Simulation summary

Si_Sb substitutional defect at a 90° Shockley partial with Sb core in GaSb [No. 216] (Burgers vector 1/6⟨112⟩, line along ⟨110⟩, glide plane (111), core structure: glide set, with the double-period reconstruction, one defect per 17.3 Å of line) was studied in r2SCAN, where its nearest-neighbour distance of Si in the bulk, charge state -1 equals 2.42 angstrom and its Löwdin atomic charge on Si in the bulk (q = -1) equals -0.01 e.